First-principles data

Q: What does HSE06 give for the W interstitial defect inside an unsupported 2H-WSe2 monolayer with 2% in-plane biaxial compressive strain (remark: the same atoms are lower as another defect; such sites, shapes and spins missed their lab check)?
A: The total spin moment, charge state +2 is 0.0 Bohr magnetons, the total spin moment, charge state +1 is 1 Bohr magnetons, the total spin moment, charge state 0 is 0.0 Bohr magnetons, the total spin moment, charge state -1 is 1 Bohr magnetons and the total spin moment, charge state -2 is 0.0 Bohr magnetons.

Task: estimate the DD-PBE0 on HSE06 geometries result for a complex of Al-site C and an Al vacancy defect (CAl–VAl) in corundum (alumina) (charge -1, spin 1/2, about C1 symmetry, nucleus: C with 3 O at 1.28 to 1.29 Å, part of the defect, 2.88 Å from the atom with the most spin).
Answer: ¹³C Fermi contact term a 0.03 MHz, dipolar part of the ¹³C hyperfine interaction, (A∥ − A_iso)/2 0.73 MHz and net spin within the atom's Voronoi cell 0.000 electrons

Q: What does r2SCAN give for an O atom (bonded to 2 In and 2 Zn at 1.97 to 2.20 Å) (the lower in coupling of 2 such) in amorphous ternary oxide containing indium and zinc in a mole ratio of 1 to 2 (defect-free quenched configuration #1) (remark: such values missed their lab check; a learned potential made the glass)?
A: The C_Q(¹⁷O) is 1.26 MHz and the EFG asymmetry parameter η is 0.69.

Task: estimate the rev-vdW-DF2//r2SCAN+rVV10 result for the etch step (*Ge)GeCl3 → *GeCl + GeCl2(g) (GeCl2 leaving; once the site has reacted with 2 Cl2) on Ge(100)-(2×1), with one Cl on each dimer atom (1.28 nm² cell) (remark: r2SCAN+rVV10 missed its lab check on desorption; includes the strain of a crowded layer).
Answer: ΔE_r for forming the separated products 0.03 eV and desorption energy of the product molecule 0.26 eV

Q: What does transition-state theory on rev-vdW-DF2//r2SCAN+rVV10 give for the reaction TaCl5 → TaCl4* + Cl* at a full inhibitor layer of aniline (bound by aniline → C6H6N* + ½ H2; 2.6 per nm²) on clean Mo(110) (cell footprint 1.54 nm², gas pressure set to 10 Pa) (remark: not checked against measurements; an unconfirmed saddle; the inhibitors move aside, over an unknown barrier; with estimated vibrations)?
A: The log k (base 10, k in s⁻¹) for the surface reaction from the adsorbed state at 400 °C is -0.1.

Task: estimate the r2SCAN+rVV10 result for substitutional Ge on the B site (Ge_B) in freestanding monolayer h-BN (remark: such values missed their lab check).
Answer: (0/1+) thermodynamic transition level above the valence band edge 0.27 eV, (+1/0) transition level referenced to vacuum -5.77 eV, (1-/0) thermodynamic transition level above the valence band edge 2.76 eV and (0/-1) transition level referenced to vacuum -3.28 eV

Task: estimate the PBE0-D3(BJ)//ωB97X-D3(BJ) result for gaseous IrF(CO)3 (name: tricarbonylfluoroiridium) (remark: not checked against measurements).
Answer: vertical ionization energy 9.25 eV, first adiabatic ionization energy 9.12 eV, VEA 1.34 eV, adiabatic EA 1.57 eV and VDE of the anion 1.70 eV

Task: estimate the r2SCAN result for an O atom (bonded to 2 In, 1 Ga and 1 Zn at 1.89 to 2.15 Å) in amorphous In-Ga-Zn oxide (In:Ga:Zn = 2:2:1) (defect-free, quenched sample 5) (remark: such values missed their lab check; a learned potential made the glass).
Answer: C_Q(¹⁷O) -2.63 MHz and EFG asymmetry parameter η 0.55

Q: What does HSE06 (partly with r2SCAN force constants) + Boltzmann transport (3- and 4-phonon scattering) give for rutile tin dioxide (orientationally averaged) (remark: not checked against measurements)?
A: The lattice thermal conductivity at 300 K without isotope scattering is 50.3 W/m-K.

Task: estimate the r2SCAN result for an In atom (bonded to 5 O at 2.09 to 2.30 Å) in amorphous InGaZnO_x (In/Ga/Zn molar ratio 3/1/1) (defect-free quenched configuration #3) (remark: such values missed their lab check, which had only other elements; a learned potential made the glass).
Answer: ¹¹⁵In nuclear quadrupole coupling constant (C_Q) 128 MHz and EFG asymmetry parameter η 0.45

Task: estimate the B2GP-PLYP-D3(BJ)//ωB97X-D3(BJ) result for the gas-phase dissociative electron attachment e⁻ + HfEtCl3 → HfEtCl2⁻ + Cl (remark: not checked against measurements).
Answer: thermodynamic energy threshold E_thr at 0 K 4.42 eV

Task: estimate the r2SCAN with semicore states result for a Ga atom (bonded to 6 O at 1.91 to 2.33 Å) in amorphous InGaZnO_x (In/Ga/Zn molar ratio 1/4/1) (defect-free quenched configuration #1) (remark: such values missed their lab check; a learned potential made the glass).
Answer: ⁷¹Ga QCC (C_Q) -14.3 MHz

Q: What does HSE06 on r2SCAN geometries give for an O atom (bonded to 2 In and 1 Ga; 2.92 Å from the defect) at an O vacancy holding one H (charge -1; as H on metal; the missing O was bonded to 3 In and 1 Ga; nearest metals In at 1.6 Å, In at 1.7 Å, In at 2.5 Å, In at 3.3 Å and In at 3.4 Å) in amorphous InGaZnO_x (In/Ga/Zn molar ratio 4/1/1) (remark: such values missed their lab check; a learned potential made the glass; it may ionize in a larger cell; metals trap two of the electrons, and in HSE06 such forms are almost never as stable as charge +1)?
A: The C_Q(¹⁷O) is 4.76 MHz.

Task: estimate the scalar-relativistic r2SCAN result for a neutral Nb atom interacting with a neutral Ir atom in vacuum (lowest state found, φ defined by V(r) = (Z_1Z_2e²/4πε_0r)φ(r)) (remark: not checked against measurements; lacks spin-orbit coupling, which matters here).
Answer: screening function χ at an internuclear separation of 1.8 Å -0.000117 and screening function χ at an internuclear separation of 2 Å -0.000222

Task: estimate the transition-state theory on r2SCAN+rVV10 result for the etch step (*Si)2(*SiH)Si(OH) + HCl(g) → (*Si)(*SiH)SiCl(OH) + *SiH (HCl breaking the Si-Si back bond) on Si(100)-(2×1) with mixed OH/H termination, one OH and one H on every dimer, all OH on a common side of the row (in-plane supercell area: 1.18 nm2) (remark: this method missed its lab check on barriers; a lower path may exist).
Answer: log10 of the pseudo-first-order rate constant in s⁻¹ per free site, from the gas at 1 Torr and 25 °C -25.9, log10 of the pseudo-first-order rate constant in s⁻¹ per free site, from the gas at 1 Torr and 250 °C -13.5, log10 of the pseudo-first-order rate constant in s⁻¹ per free site, from the gas at 1 Torr and 600 °C -6.8, log10 k (k in s⁻¹) at 25 °C, starting from the adsorbed state -24.3, log10 k (k in s⁻¹) at 250 °C, starting from the adsorbed state -8.2 and log10 k (k in s⁻¹) at 600 °C, starting from the adsorbed state 0.4

Q: What does HSE06 on r2SCAN geometries give for an O atom (neighbours Zn at 1.92 Å (which has 3 O), Ga at 1.92 Å (4 O), Zn at 1.99 Å (4 O); 2.44 Å from the defect) at an O vacancy holding one H (charge +1; as H on metal; the missing O was bonded to 2 Ga and 1 Zn; nearest metals Ga at 1.8 Å, Ga at 2.1 Å, Zn at 2.7 Å, In at 3.6 Å and In at 3.9 Å) in underdense amorphous InGaZnO4 of density 5.24 g/cm³ (remark: such values missed their lab check; a learned potential made the glass)?
A: The C_Q(¹⁷O) is 3.78 MHz and the EFG asymmetry parameter η is 0.24.